Simulation summary

When an O atom (in C7H9O2Si; bonded to C and Si) of the adsorbed product of the step O-SiPh(OMe)2* + H2O → O-SiPh(OH)(OMe)* + MeOH (earlier: SiPh(OMe)3 binds at O-H and loses OMe as MeOH) on a-SiO2 with OH coverage of 4.1 nm⁻² (adsorbed at an areal density of 0.69/nm²) is calculated with r²SCAN on r²SCAN+rVV10 geometries (remark: one small patch, and a learned potential made the glass; the surface is metastable, as it has a lower form; the product may have lower forms), the ground-state Bader charge of O is -1.40 e, the Q_Bader of O (final state, incl. core-hole charge) is -0.78 e and the screening electrons gained by the adsorbate with the core hole (Bader count, which overstates charge transfer) is 0.08.
We ran r²SCAN on r²SCAN+rVV10 geometries on a surface O atom (bonded to Cl of the adsorbate; accepting an H bond from O; 0.3 Å below the adsorbate-free surface's top heavy atom) beside reacted ClF3 (split into ClFO (with O from the slab, with no bond to the surface) and 2 × F (on Al)) on amorphous Al2O3 with 7.2 OH per nm² (coverage 0.90 per nm²) (remark: one small patch, and a learned potential made the glass; the surface is metastable, as it has a lower form; other products may be lower; less sure, as electrons probably drifted into a level that the hole pulls down) and found that its Q_Bader of O (final state, incl. core-hole charge) is -0.50 e.
We ran r²SCAN on r²SCAN+rVV10 geometries on an O atom (in OH; bonded to H, and to Ga and In of the surface) of reacted H2O (split into OH (on Ga and In) and H (on O)) on bare a-InGaZnO4 surface (adsorbed at an areal density of 0.86/nm²) (remark: one small patch, and a learned potential made the glass; other products may be lower) and found that its ground-state Bader charge of O is -1.27 e, its Q_Bader of O (final state, incl. core-hole charge) is -0.79 e and its screening electrons gained by the adsorbate with the core hole (Bader count, which overstates charge transfer) is 0.36.
We ran DFT-r2SCAN on Al on Hf's site next to Al on Hf's site in monoclinic HfO2 (P21/c) (charge 0, atom: O with 1 O at 1.48 Å, 1 Al at 1.86 Å and 1 Hf at 2.36 Å, 1.9 Å from the defect) and found that its ground-state Bader charge of O is -0.81 e and its change in O Bader charge relative to the perfect crystal is 0.54 e.